Within PET-MAD-S 1.6 (machine-learned potential), In3PAsSb [Imm2] is found to have a θ_D^el of 233.2 K. Within DFT (PBEsol), In3As2Sb [Imm2, orthorhombic] is found to have a θ_D^el of 220.6 K. Mg3SeTe2 [P3m1, trigonal] was studied in DFT (LDA), where its θ_D^el equals 204.1 K. In3PAs2 [Imm2, orthorhombic] was studied in GFN1-xTB (tight binding), where its θ_D^el equals 200.9 K. B4N3P [Amm2] was studied in GFN1-xTB (tight binding), where its θ_D^el equals 1421 K. AlNbO4 [P2/c] was studied in DFT (PBEsol), where its θ_D^el equals 657.1 K. Li2TaAsO6 [R3, rhombohedral] was studied in DFT (PBE), where its θ_D^el equals 654.7 K. Within GFN1-xTB (tight binding), rock-salt AlAs is found to have a θ_D^el of 342.4 K. When AlAs (cubic, F-43m) is measured, the Debye temperature is 417 K (300 K).